Relaxed structures from a DFT study of Pd on Si's site at the 90° Shockley partial in Si (Fd-3m)

They can include metastable forms and reference structures, such as a clean host or a free molecule. Learned potentials proposed many of the starting structures, and made any amorphous part.

The defect in the dipole's cell (PdSi575, charge +2), relaxed in r2SCAN:
576
Lattice="18.8602 -18.9094 0.0129 21.0645 18.9094 -0.0214 0 0 15.3992" pbc="T T T"
Si 19.638 -16.15 0.013
Si 21.83 -15.349 0.018
Si 15.064 -13 0.01
Si 21.736 -12.987 0.014
Si 17.287 -12.206 0.014
Si 23.923 -12.156 0.014
Si 10.544 -9.875 0.014
Si 17.256 -9.839 0.013
Si 23.899 -9.811 0.013
Si 19.482 -9.055 0.014
Si 19.513 -6.693 0.018
Si 26.129 -6.68 0.01
Si 8.262 -5.888 0.009
Si 15.065 -5.9 0.008
Si 21.738 -5.904 0.017
Si 28.331 -5.889 0.007
Si 15.165 -3.532 0.01
Si 21.838 -3.548 0.024
Si 28.377 -3.52 0.036
Si 3.684 -2.762 0.016
Si 17.438 -2.759 0.012
Si 24.061 -2.753 0.026
Si 17.741 -0.408 0.021
Si 24.36 -0.411 0.023
Si 1.083 0.394 0.019
Si 19.981 0.393 0.005
Si 20.264 2.744 0.014
Si 34.005 2.703 0.002
Si 7.339 2.79 0.003
Si 13.744 2.894 0.021
Si 29.307 3.404 0.038
Si 22.515 3.534 0.014
Si 36.219 3.543 -0.004
Si 15.954 3.601 0.012
Si 29.352 5.808 0.019
Si 16.018 5.938 0.012
Si 22.624 5.895 0.01
Si 31.599 6.631 -0.005
Si 18.229 6.705 0.006
Si 24.87 6.662 0.01
Si 24.9 9.033 0.004
Si 11.64 9.071 -0.011
Si 18.252 9.054 0.004
Si 13.85 9.826 0.021
Si 20.462 9.842 -0.002
Si 27.132 9.821 0.012
Si 13.825 12.159 0.046
Si 20.427 12.202 -0.009
Si 27.107 12.198 -0.001
Si 22.638 12.987 -0.009
Si 22.538 15.349 -0.014
Si 30.604 -2.857 0.147
Si 3.347 -0.402 0.075
Si 7.629 0.426 0.073
Si 13.349 0.612 0.268
Si 31.1 -0.612 0.638
Si 11.134 0.615 1.26
Si 33.32 -0.596 1.638
Si 11.718 -3.428 1.809
Si 10.577 2.867 1.764
Si 16.318 -16.148 1.931
Si 18.523 -15.349 1.938
Si 18.417 -12.989 1.936
Si 25.022 -12.956 1.925
Si 13.891 -12.259 1.934
Si 20.627 -12.2 1.937
Si 13.888 -9.866 1.928
Si 20.593 -9.84 1.936
Si 27.186 -9.812 1.909
Si 16.127 -9.066 1.939
Si 29.401 -9.075 1.918
Si 9.43 -9.047 1.94
Si 22.802 -9.041 1.939
Si 16.162 -6.688 1.945
Si 22.831 -6.689 1.941
Si 29.395 -6.749 1.922
Si 9.435 -6.642 1.929
Si 18.407 -5.91 1.943
Si 25.045 -5.905 1.936
Si 11.686 -5.828 1.87
Si 25.132 -3.554 1.944
Si 4.836 -3.54 1.945
Si 33.747 -2.884 1.913
Si 20.757 -2.754 1.947
Si 14.054 -2.703 1.914
Si 27.551 -0.411 1.917
Si 23.257 0.396 1.927
Si 37.698 0.399 1.886
Si 23.611 2.738 1.939
Si 4.075 2.76 1.932
Si 16.968 2.752 1.943
Si 32.723 3.38 1.921
Si 19.194 3.54 1.94
Si 25.91 3.469 1.927
Si 6.229 3.609 1.906
Si 12.712 3.73 1.925
Si 32.715 5.795 1.915
Si 19.301 5.898 1.934
Si 25.99 5.851 1.926
Si 12.734 6.039 1.932
Si 14.952 6.735 1.936
Si 21.526 6.689 1.933
Si 8.342 6.773 1.864
Si 28.268 9.021 1.936
Si 14.955 9.064 1.942
Si 21.561 9.052 1.927
Si 17.157 9.843 1.927
Si 23.787 9.835 1.925
Si 17.119 12.19 1.919
Si 23.761 12.203 1.92
Si 19.315 12.984 1.916
Si 25.984 13.002 1.924
Si 19.21 15.339 1.903
Si 21.401 16.137 1.907
Si 21.073 18.498 1.908
Si 31.598 -6.01 2.011
Si 18.51 -3.545 1.952
Si 27.344 -2.77 1.979
Si 7.06 -2.71 1.955
Si 14.528 -0.373 2.016
Si 21.009 -0.399 1.95
Si 4.479 0.411 1.996
Si 16.747 0.397 1.97
Si 30.373 2.636 2.02
Si 28.248 6.62 1.956
Si 31.578 -3.687 2.076
Si 6.79 -0.344 2.106
Si 29.767 0.336 2.297
Si 11.236 -0.343 3.468
Si 34.264 0.341 3.644
Si 9.469 3.685 3.698
Si 26.088 -9.069 3.843
Si 12.774 -9.035 3.845
Si 12.79 -6.635 3.826
Si 10.66 -2.651 3.757
Si 36.571 -0.416 3.765
Si 1.097 0.4 3.833
Si 26.495 0.371 3.823
Si 33.984 2.704 3.815
Si 13.685 2.784 3.834
Si 36.209 3.531 3.826
Si 9.447 6.01 3.767
Si 31.605 6.631 3.849
Si 24.878 6.674 3.849
Si 11.64 6.78 3.85
Si 18.242 9.035 3.85
Si 24.915 9.052 3.846
Si 20.418 12.19 3.843
Si 27.15 12.248 3.844
Si 22.629 12.975 3.844
Si 22.521 15.336 3.834
Si 18.113 16.145 3.825
Si 19.643 -16.148 3.863
Si 21.834 -15.346 3.868
Si 15.06 -13.011 3.853
Si 21.729 -12.992 3.863
Si 17.284 -12.215 3.859
Si 23.925 -12.196 3.86
Si 10.546 -9.874 3.86
Si 23.887 -9.85 3.86
Si 17.258 -9.848 3.859
Si 19.483 -9.062 3.861
Si 19.517 -6.699 3.863
Si 26.09 -6.742 3.857
Si 28.306 -6.039 3.853
Si 15.05 -5.873 3.867
Si 21.74 -5.905 3.864
Si 8.325 -5.808 3.863
Si 28.327 -3.735 3.867
Si 34.817 -3.607 3.862
Si 15.123 -3.495 3.877
Si 21.843 -3.548 3.867
Si 8.312 -3.392 3.854
Si 3.66 -2.771 3.859
Si 24.067 -2.759 3.865
Si 17.414 -2.746 3.878
Si 3.331 -0.41 3.863
Si 17.707 -0.394 3.942
Si 24.28 -0.404 3.859
Si 13.433 0.425 3.911
Si 19.968 0.396 3.903
Si 20.269 2.748 3.868
Si 26.981 2.695 3.892
Si 7.294 2.892 3.858
Si 15.904 3.548 3.863
Si 22.519 3.541 3.862
Si 29.355 5.818 3.911
Si 15.996 5.901 3.862
Si 22.63 5.904 3.858
Si 18.212 6.681 3.857
Si 11.635 9.102 3.853
Si 13.86 9.813 3.873
Si 20.452 9.83 3.852
Si 27.153 9.855 3.852
Si 13.844 12.135 3.898
Si 16.024 12.957 3.851
Si 30.464 -2.873 4.006
Si 29.319 3.419 3.97
Si 7.701 0.601 4.122
Si 29.901 -0.623 4.496
Si 9.905 0.606 5.126
Si 27.7 -0.619 5.534
Si 10.443 2.852 5.631
Si 11.709 -3.437 5.743
Si 33.431 -0.427 5.673
Si 37.702 0.395 5.688
Si 8.356 6.749 5.718
Si 21.103 18.507 5.733
Si 16.297 -16.155 5.776
Si 18.509 -15.359 5.786
Si 18.408 -12.997 5.787
Si 25.02 -12.945 5.799
Si 13.939 -12.208 5.779
Si 20.619 -12.21 5.789
Si 20.584 -9.851 5.789
Si 13.913 -9.831 5.769
Si 27.192 -9.828 5.764
Si 22.793 -9.06 5.784
Si 29.401 -9.065 5.793
Si 9.43 -9.049 5.787
Si 16.147 -9.049 5.782
Si 16.178 -6.68 5.782
Si 22.815 -6.712 5.79
Si 29.4 -6.744 5.799
Si 9.435 -6.649 5.785
Si 31.607 -6.006 5.829
Si 18.421 -5.907 5.787
Si 25.026 -5.943 5.782
Si 11.681 -5.834 5.765
Si 4.819 -3.555 5.778
Si 25.089 -3.607 5.79
Si 18.53 -3.546 5.791
Si 27.298 -2.898 5.772
Si 20.778 -2.752 5.794
Si 33.709 -2.792 5.764
Si 7.029 -2.711 5.77
Si 14.016 -2.697 5.826
Si 21.058 -0.4 5.811
Si 4.314 0.403 5.818
Si 23.292 0.403 5.803
Si 16.956 2.748 5.795
Si 4.076 2.77 5.782
Si 23.601 2.752 5.795
Si 19.191 3.533 5.792
Si 25.873 3.528 5.794
Si 32.86 3.509 5.774
Si 6.236 3.628 5.802
Si 12.655 3.589 5.758
Si 12.699 5.937 5.766
Si 19.3 5.895 5.786
Si 25.975 5.892 5.787
Si 32.783 5.882 5.768
Si 14.917 6.69 5.785
Si 21.528 6.681 5.785
Si 28.229 6.666 5.804
Si 14.94 9.029 5.794
Si 21.561 9.045 5.778
Si 28.26 9.049 5.784
Si 17.148 9.812 5.773
Si 23.789 9.819 5.778
Si 17.124 12.157 5.763
Si 23.757 12.189 5.768
Si 19.313 12.982 5.765
Si 25.977 12.987 5.768
Si 19.218 15.343 5.753
Si 21.411 16.141 5.759
Si 31.584 -3.684 5.871
Si 6.524 -0.377 5.882
Si 16.589 0.404 5.869
Si 30.636 2.68 5.87
Si 14.265 -0.335 5.96
Si 31.249 0.372 6.107
Si 9.811 -0.375 7.312
Si 26.774 0.33 7.531
Si 10.408 -2.683 7.599
Si 36.73 -0.411 7.644
Si 34.525 0.373 7.571
Si 9.464 3.676 7.591
Si 9.438 6 7.647
Si 19.636 -16.151 7.714
Si 21.829 -15.351 7.719
Si 15.069 -12.995 7.709
Si 21.734 -12.99 7.715
Si 17.291 -12.203 7.714
Si 23.921 -12.162 7.715
Si 10.55 -9.864 7.713
Si 17.26 -9.835 7.713
Si 23.897 -9.818 7.713
Si 12.785 -9.053 7.696
Si 19.486 -9.052 7.714
Si 26.105 -9.036 7.689
Si 12.814 -6.667 7.676
Si 19.519 -6.688 7.718
Si 26.129 -6.696 7.706
Si 8.261 -5.888 7.709
Si 15.069 -5.896 7.71
Si 21.746 -5.899 7.715
Si 28.343 -5.933 7.718
Si 28.392 -3.593 7.723
Si 34.814 -3.634 7.664
Si 8.184 -3.514 7.698
Si 15.169 -3.529 7.713
Si 21.857 -3.538 7.722
Si 3.684 -2.762 7.717
Si 17.443 -2.757 7.718
Si 24.093 -2.751 7.714
Si 17.754 -0.406 7.735
Si 24.462 -0.409 7.659
Si 1.079 0.393 7.723
Si 20.002 0.392 7.732
Si 20.269 2.745 7.722
Si 27.032 2.686 7.672
Si 34.017 2.707 7.699
Si 7.338 2.789 7.704
Si 13.741 2.897 7.721
Si 29.337 3.441 7.728
Si 22.52 3.532 7.726
Si 36.228 3.548 7.695
Si 15.952 3.603 7.714
Si 29.364 5.834 7.711
Si 16.016 5.94 7.714
Si 22.626 5.894 7.716
Si 31.611 6.645 7.692
Si 11.642 6.748 7.689
Si 18.228 6.707 7.708
Si 24.873 6.655 7.725
Si 24.901 9.029 7.712
Si 11.638 9.073 7.698
Si 18.251 9.056 7.705
Si 13.853 9.816 7.718
Si 20.461 9.844 7.701
Si 27.132 9.822 7.713
Si 13.833 12.146 7.739
Si 20.426 12.203 7.693
Si 27.106 12.199 7.7
Si 16.026 12.938 7.678
Si 22.638 12.986 7.693
Si 22.538 15.349 7.688
Si 18.113 16.132 7.675
Si 30.606 -2.862 7.824
Si 3.345 -0.402 7.778
Si 7.626 0.426 7.772
Si 13.345 0.614 7.97
Si 31.171 -0.615 8.269
Si 11.13 0.615 8.96
Si 33.347 -0.61 9.324
Si 11.718 -3.427 9.508
Si 10.575 2.867 9.464
Si 16.318 -16.147 9.635
Si 18.523 -15.348 9.64
Si 18.418 -12.987 9.637
Si 25.021 -12.956 9.627
Si 13.899 -12.251 9.633
Si 20.628 -12.198 9.638
Si 13.894 -9.859 9.628
Si 20.597 -9.838 9.636
Si 27.184 -9.811 9.614
Si 16.133 -9.061 9.64
Si 29.399 -9.075 9.635
Si 9.432 -9.045 9.64
Si 22.806 -9.037 9.638
Si 16.168 -6.683 9.645
Si 22.839 -6.684 9.639
Si 29.392 -6.75 9.645
Si 9.436 -6.641 9.629
Si 18.416 -5.905 9.644
Si 25.055 -5.897 9.63
Si 11.686 -5.827 9.57
Si 4.835 -3.54 9.647
Si 25.158 -3.544 9.64
Si 33.759 -2.898 9.605
Si 20.78 -2.751 9.648
Si 27.38 -2.77 9.645
Si 14.054 -2.701 9.614
Si 27.654 -0.415 9.552
Si 23.394 0.376 9.625
Si 37.7 0.4 9.606
Si 23.64 2.728 9.641
Si 4.074 2.76 9.633
Si 16.968 2.754 9.644
Si 25.939 3.439 9.647
Si 32.743 3.396 9.615
Si 19.194 3.541 9.643
Si 6.228 3.608 9.607
Si 12.709 3.731 9.626
Si 26.005 5.834 9.643
Si 32.725 5.808 9.613
Si 19.301 5.899 9.635
Si 12.732 6.039 9.635
Si 14.95 6.737 9.638
Si 21.526 6.689 9.636
Si 8.341 6.773 9.568
Si 28.269 9.023 9.636
Si 14.954 9.066 9.645
Si 21.561 9.052 9.629
Si 17.156 9.844 9.628
Si 23.787 9.835 9.63
Si 17.119 12.19 9.62
Si 23.761 12.203 9.623
Si 19.314 12.985 9.618
Si 25.984 13.002 9.625
Si 19.21 15.339 9.606
Si 21.401 16.138 9.61
Si 21.075 18.499 9.62
Si 31.602 -6.03 9.697
Si 31.595 -3.715 9.74
Si 18.526 -3.539 9.653
Si 7.059 -2.71 9.656
Si 14.526 -0.372 9.716
Si 21.095 -0.402 9.652
Si 4.477 0.411 9.698
Si 16.745 0.398 9.673
Si 30.4 2.671 9.702
Si 28.256 6.623 9.657
Si 6.79 -0.344 9.807
Si 29.864 0.364 9.889
Si 11.232 -0.344 11.167
Si 34.224 0.331 11.357
Si 9.468 3.685 11.399
Si 26.09 -9.053 11.546
Si 12.776 -9.032 11.545
Si 12.792 -6.633 11.526
Si 10.658 -2.652 11.456
Si 36.547 -0.418 11.476
Si 1.1 0.401 11.541
Si 33.976 2.7 11.518
Si 13.683 2.783 11.532
Si 36.204 3.529 11.529
Si 9.447 6.01 11.469
Si 31.612 6.636 11.548
Si 24.918 9.045 11.548
Si 20.418 12.191 11.544
Si 27.15 12.245 11.545
Si 22.627 12.977 11.544
Si 22.52 15.338 11.536
Si 18.107 16.145 11.528
Si 19.644 -16.146 11.565
Si 21.834 -15.343 11.569
Si 15.059 -13.012 11.554
Si 21.732 -12.988 11.563
Si 17.284 -12.215 11.56
Si 23.926 -12.188 11.561
Si 10.549 -9.871 11.561
Si 17.261 -9.847 11.56
Si 23.891 -9.841 11.561
Si 19.487 -9.059 11.561
Si 19.525 -6.696 11.564
Si 26.093 -6.72 11.56
Si 28.295 -5.984 11.567
Si 15.052 -5.871 11.566
Si 21.75 -5.9 11.564
Si 8.324 -5.809 11.563
Si 28.328 -3.656 11.588
Si 34.814 -3.612 11.563
Si 15.126 -3.493 11.575
Si 21.862 -3.545 11.569
Si 8.311 -3.394 11.554
Si 3.659 -2.771 11.561
Si 24.093 -2.757 11.567
Si 17.418 -2.745 11.574
Si 3.332 -0.41 11.567
Si 17.725 -0.395 11.631
Si 24.421 -0.421 11.595
Si 26.713 0.263 11.568
Si 13.428 0.425 11.608
Si 19.997 0.391 11.585
Si 27.044 2.649 11.626
Si 20.278 2.745 11.564
Si 7.294 2.892 11.558
Si 22.53 3.53 11.558
Si 15.901 3.55 11.563
Si 29.365 5.823 11.608
Si 15.994 5.904 11.563
Si 22.635 5.896 11.555
Si 18.21 6.684 11.557
Si 24.884 6.664 11.553
Si 11.64 6.779 11.555
Si 18.241 9.037 11.55
Si 11.635 9.1 11.561
Si 13.857 9.816 11.576
Si 20.451 9.832 11.552
Si 27.154 9.851 11.554
Si 13.84 12.139 11.601
Si 16.021 12.953 11.553
Si 30.508 -2.89 11.658
Si 29.345 3.429 11.666
Si 7.702 0.602 11.822
Si 29.928 -0.655 12.009
Si 9.905 0.606 12.827
Si 10.444 2.851 13.331
Si 11.709 -3.438 13.441
Pd 27.978 -0.428 13.415
Si 33.342 -0.448 13.375
Si 37.689 0.393 13.39
Si 8.355 6.754 13.418
Si 21.096 18.507 13.435
Si 16.294 -16.155 13.478
Si 18.507 -15.357 13.487
Si 18.411 -12.993 13.487
Si 25.021 -12.942 13.499
Si 13.932 -12.214 13.479
Si 20.623 -12.201 13.489
Si 13.909 -9.836 13.469
Si 20.593 -9.839 13.489
Si 27.191 -9.821 13.464
Si 9.429 -9.054 13.487
Si 16.144 -9.052 13.482
Si 29.395 -9.051 13.494
Si 22.804 -9.038 13.485
Si 9.434 -6.652 13.485
Si 16.176 -6.682 13.481
Si 22.835 -6.681 13.492
Si 29.388 -6.724 13.497
Si 31.598 -5.997 13.532
Si 18.421 -5.908 13.485
Si 25.054 -5.891 13.488
Si 11.68 -5.836 13.464
Si 4.82 -3.556 13.477
Si 18.531 -3.546 13.487
Si 25.142 -3.531 13.509
Si 20.78 -2.753 13.489
Si 33.699 -2.799 13.465
Si 7.03 -2.712 13.47
Si 14.015 -2.698 13.522
Si 27.336 -2.701 13.49
Si 21.074 -0.403 13.496
Si 4.319 0.405 13.518
Si 23.317 0.389 13.492
Si 16.956 2.747 13.49
Si 23.608 2.739 13.49
Si 4.078 2.771 13.482
Si 19.191 3.533 13.483
Si 25.887 3.494 13.497
Si 32.848 3.497 13.478
Si 6.237 3.63 13.502
Si 12.657 3.585 13.458
Si 12.701 5.932 13.465
Si 19.3 5.895 13.481
Si 25.982 5.868 13.485
Si 32.774 5.873 13.47
Si 14.916 6.693 13.486
Si 21.528 6.68 13.478
Si 28.232 6.653 13.506
Si 14.938 9.034 13.497
Si 21.562 9.043 13.474
Si 28.26 9.04 13.485
Si 17.147 9.813 13.475
Si 23.788 9.822 13.473
Si 17.122 12.158 13.466
Si 23.757 12.191 13.466
Si 19.31 12.983 13.465
Si 25.977 12.987 13.468
Si 19.213 15.343 13.455
Si 21.406 16.142 13.46
Si 31.569 -3.676 13.574
Si 6.527 -0.377 13.582
Si 16.588 0.403 13.553
Si 30.618 2.671 13.577
Si 14.264 -0.336 13.652
Si 31.104 0.337 13.82
Si 9.813 -0.375 15.013
Si 10.409 -2.684 15.298
Si 36.695 -0.415 15.334
Si 26.637 0.232 15.285
Si 34.473 0.365 15.258
Si 9.465 3.677 15.29
Si 9.439 6 15.344
Si 12.779 -9.059 15.396
Si 26.107 -9.025 15.388
Si 12.811 -6.672 15.375
Si 34.801 -3.63 15.371
Si 8.186 -3.514 15.398
Si 27.001 2.62 15.38
Si 11.644 6.746 15.384
Si 16.021 12.942 15.38
Si 18.103 16.132 15.375
